Within PBEsol, B solute at the Σ9 (114)[1-10] STGB in fcc Ir (0.8 solutes per nm² of boundary) (remark: the same calculation in r2SCAN missed its lab check; a lower structure may exist) is found to have a min. E_seg, E(most stable segregation site) − E(most stable site in bulk Ir) of -1.90 eV.